[LAK on r2SCAN geometries] a-InGaZnO₄ (low density, 5.24 g/cc), Ga atom (bonded to 4 O; 3.48 Å from the defect) at an O vacancy (charge +2; the missing O was bonded to 1 In, 1 Ga and 1 Zn; nearest metals In at 2.2 Å, Zn at 2.7 Å, Ga at 2.8 Å, Zn at 3.0 Å and Zn at 3.2 Å) (remark: such values missed their lab check; a learned potential made the glass): ⁷¹Ga quadrupole coupling C_Q (eQV_zz/h) = 16.9 MHz
[rev-vdW-DF2] dissociation of adsorbed SiCl into adsorbed Cl and Si on Ru(0001): TS Si···Cl distance (bond cleavage) = 2.53 Å, magnitude of the TS imaginary frequency with the slab atoms held fixed = 101 cm-1, net adsorbate charge at the transition state from Bader analysis = 0.10 e, zero-point energy contribution to the forward activation barrier = -0.02 eV
[PBEsol on HSE06 geometries] α-quartz SiO2 (space group P3221), Ge on Si's site next to interstitial F, charge 0, spin 1/2, about C1 symmetry, nucleus: Si with 4 O at 1.60 to 1.63 Å, 2.93 Å from the atom with the most spin (remark: HSE06, which gave the structure, may spread the hole too far; the isotropic part lacks core polarization): isotropic hyperfine constant a(²⁹Si) = 1.09 MHz, ²⁹Si anisotropic HFCC A_aniso (A∥ = A_iso + 2A_aniso) = -0.68 MHz
[rev-vdW-DF2] an adlayer of CHC on N-terminated ε-TaN(10-11), 1.12 nm² cell: Φ at 4.5 adsorbates per nm² = 4.48 eV, average Bader charge per adsorbate at a coverage of 4.5 nm⁻² = -1.03 e, Φ at 5.4 adsorbates per nm² = 4.40 eV, average Bader charge per adsorbate at a coverage of 5.4 nm⁻² = -0.84 e, Φ at 6.3 adsorbates per nm² = 4.27 eV, average Bader charge per adsorbate at a coverage of 6.3 nm⁻² = -0.71 e
[ωB97M(2)//PBE0-D3(BJ)] gas-phase reaction Ga(iBu)3 → GaH(iBu)2 + Me2C=CH2 (remark: not checked against measurements): ΔH_rxn at 298 K = 100.1 kJ mol⁻¹
[RPBE] pseudomorphic Ru overlayer on Co(0001) (remark: the same calculation in r2SCAN+rVV10 missed its lab check on wetting): wetting energy per atom for monolayer 1 (relative to unstrained bulk metal, negative if wetting is favorable) = 0.57 eV, differential formation energy per atom of monolayer 2 (reference: unstrained bulk metal) = 0.48 eV, differential formation energy per atom of monolayer 3 (reference: unstrained bulk metal) = 0.51 eV, γ(1 ML/substrate) − γ(bare substrate), with μ_metal = E_bulk = 1.68 J/m^2, average energy per atom to desorb the whole first monolayer as free atoms = 5.40 eV, energy per atom to bury the first monolayer beneath the top substrate layer = 0.09 eV
[r2SCAN+rVV10] Cl-covered monoclinic HfO₂(1̄11), 9.2 Cl atoms/nm², reaction Hf(NMe3)2* + 4 Cl* → Hf vacancy + HfCl4(NMe3)2(g) at a top Hf atom (originally bonded to 4 O and 3 Cl), surface area of 1.31 nm² per cell (remark: not checked against measurements; a state may be metastable; includes the strain of a crowded layer; may include a rearrangement of the surface): ΔE_des of the etch product = 1.61 eV
[transition-state theory on rev-vdW-DF2//r2SCAN+rVV10] bare W(110), bis(ethylbenzene)molybdenum adsorbed on a full inhibitor layer of pyridine (bound by pyridine → C5H4N* + ½ H2; 4.7 per nm²), less one molecule per cell,, 1.48 nm² cell (remark: not checked against measurements; a structure isn't fully relaxed; with estimated vibrations): activation energy for molecular desorption from the Arrhenius equation at 250 °C = 1.04 eV, 150 °C rate constant for desorption as the intact molecule, as log10(k/s⁻¹) = 6.0, 250 °C rate constant for desorption as the intact molecule, as log10(k/s⁻¹) = 8.4, 350 °C rate constant for desorption as the intact molecule, as log10(k/s⁻¹) = 10.0
[scalar-relativistic CCSD(T)] single gas-phase pair of neutral As and Y atoms, lowest electronic state found, head-on collision, vs. center-of-mass energy (remark: not checked against measurements; less sure, as one determinant describes the pair poorly): distance of closest approach r_0 at E = 30 eV = 1.410 Å
[optB88-vdW//rev-vdW-DF2] Al3 Ni2 (space group P3̄m1), (0001) surface, outer planes as cut: Al/Al/Ni/Al at depths of 0.0/1.4/2.5/3.2 Å, axes: 4.0 × 4.0 × 4.9 Å (remark: not checked against measurements): vacuum work function = 4.58 eV
[HSE] wurtzite GaN, stress-free, single domain: C11 = 368 GPa, C12 = 134 GPa, C13 = 97 GPa, C33 = 401 GPa, C44 = 100 GPa
[LDA] wurtzite Al0.75Sc0.25N with Si on 6.25% of the cation sites and compensating vacancies on 2.08% of the cation sites, stress-free, one quasi-random Al32Sc12Si3N48 cell, single domain (remark: not checked against measurements): C11 = 318 GPa, C12 = 150 GPa, C13 = 124 GPa, C33 = 223 GPa, C44 = 97 GPa
[r²SCAN] Ru1 Ti1 (space group Pm3̄m), Al-for-Ti substitution: QTAIM atomic charge q(Al) = 1.87 e, μ(Al) = 0.0 μB, defect relaxation volume = -2.2 Å³, closest Al-Ru contact = 2.66 Å, closest Al-Ti contact = 3.02 Å
[r2SCAN+rVV10] ferroelectric o-phase (Pca21) HfO₂ (001) layer between two grounded Ti-terminated TiN (111) contacts, 6 cation planes thick, rock-salt TiN strained to fit the film, abrupt single-domain model, polarization counted from cubic fluorite, at the interface that the polarization points away from (remark: not checked against measurements): interface distance d from the film's terminal cations to the electrode's first atomic layer = 2.77 Å, buckling of the first electrode layer = 0.15 Å, electrode Bader charge (half nearest the interface) = 6.32 e/nm², mean Bader charge q_Bader of the film's outermost O = -1.40 e, max. height of film O above the film's terminating cation layer = 1.67 Å
[PBEsol ΔSCF on r2SCAN+rVV10 geometries] TiN(111) with a mixed O/OH termination (O:OH = 2:1) filling all sites of the next N layer, Ti atom (bonded to 4 Cl, and to O of the surface) of intact adsorbed TiCl4, adsorbate coverage of 1.08 per nm² (remark: not checked against measurements; an idealized termination; less sure for a transition metal in a compound): ΔE_B(Ti 2p3/2) relative to Ti bound to 4 Cl in TiCl₄(g), with the adsorbate-free work function φ added to the Fermi-referenced E_B = -4.99 eV
[scalar-relativistic CCSD(T)] single gas-phase pair of neutral F and Kr atoms, zero of energy at infinitely separated atoms, lowest electronic state obtained (remark: not checked against measurements): interaction energy at a separation of 0.45 Å = 912.7 eV, interaction energy at a separation of 0.5 Å = 679.2 eV, interaction energy at a separation of 0.6 Å = 397.5 eV, interaction energy at a separation of 0.7 Å = 235.9 eV, interaction energy at a separation of 0.8 Å = 138.4 eV, interaction energy at a separation of 0.9 Å = 81.71 eV